Simulation summary

Q: What does DFT-LDA give for TiSn3S4Se4 (C2/m)?
A: The formation energy from the elements is -0.62 eV/atom.

Q: What does DFT (PBE) give for MgZnSe2 (R-3m)?
A: The formation energy from the elements is -0.80 eV/atom.

Task: estimate the CHGNet 0.3.0 (machine-learned potential) result for CaSnO2Se (Amm2).
Answer: lowest optical phonon frequency at Γ (imaginary shown as negative) -172.7 1/cm

Task: estimate the DFT (PBE) result for Sn3Ge5 (P3m1) (+1% biaxial strain in the (0001) plane).
Answer: calculated E_gap 0.00 eV

Task: estimate the DFT (PBEsol) result for LaNiBN (P4/nmm).
Answer: calculated E_gap 0.00 eV
When LaNiBN (P4/nmm) is measured, the band gap is 0 eV (a metal, no gap).

Task: estimate the vdW-DF2 result for the copper lead antimonide Cu6PbSb (P4/mmm).
Answer: electronic DOS in a window of about ±0.2 eV centered on the Fermi energy 0.290 states/eV per atom

Task: estimate the r2SCAN meta-GGA result for α-Ga4GeO8 (+4.5% [010]/[001] shear strain).
Answer: hole effective mass mh* harmonically averaged over directions 3.142 m_e, strain energy 6.305 meV per atom and σ_shear 4.042 GPa

Q: What does GW (G0W0@LDA) give for the indium aluminum antimonide InAl2Sb3 (P3m1)?
A: The calculated E_gap is 1.04 eV.

Q: What does DFT-LDA give for β-ZrSi (Cmcm)?
A: The electronic DOS in a window of about ±0.2 eV centered on the Fermi energy is 0.263 states/eV per atom.

Q: What does GFN1-xTB (tight binding) give for SnGe3 (R3m)?
A: The volume per atom is 26.2 Å3/atom.

Q: What does SevenNet-0+D3(BJ) (machine-learned potential) give for the strontium titanium tin oxide Sr2TiSnO6 (I4/m)?
A: The formation energy from the elements is -2.83 eV/atom.

Task: estimate the B3LYP result for PbSrSn2O6 (P4/mmm).
Answer: calculated E_gap 2.89 eV